Computed values

| formula | space group | functional | result |
|---|---|---|---|
| AlInMg₁₄ | #123 | r2SCAN | unsigned quadrupole coupling constant (QCC) of Al 1.53 MHz; frequency of the uppermost Al NQR line 0.458 MHz |
| MnCs₄Cl₆ | #9 | r²SCAN+U+rVV10 | electric field gradient Vzz at Mn 0.74 ×10²¹ V/m²; asymmetry parameter of the electric field gradient at Mn 0.84; unsigned quadrupole coupling constant (QCC) of Mn 5.93 MHz; frequency of the uppermost Mn NQR line 1.61 MHz |
| AgIrMg₃ | #63 | r2SCAN | Ir 5d orbital occupancy per atom 8.8; occupied Ir 5d band centre relative to EF -2.15 eV; Ag 4d orbital occupancy per atom 9.9; occupied Ag 4d band centre relative to EF -5.55 eV |
| Mn₅S₆ | #163 | r2SCAN | total magnetic moment per atom 0.00 μB/atom |